Q: What does PET-OMat-S (machine-learned potential) give for Mg substituting for In (site 1 of 3) in In3Ga3B2As8 in Pm (1 in 6)?
A: The substitution energy is -0.41 eV.